First-principles data

Formula	Symmetry	System	Functional	Remark	Result
Ag3CuLa2Sn4	P-4m2, No. 115	-	vdW-DF2	-	density of states within about 0.4 eV of the Fermi energy 0.415 states/eV per atom
breyite (CaSiO3)	P-1	Sr substituting for Ca (site 1 of 3), 1 in 6	LDA	doubtful: it includes the strain energy of another functional's geometry	substitution energy E_sub 0.3 eV
In2NP	P3m1, No. 156	-	r²SCAN	-	lattice constant a 3.852 Å; lattice parameter c 12.65 Å
Fe2Ni5	C2/c	(100) surface, 10.9 Å film	r²SCAN	-	net magnetic moment μ 1.4 μB/atom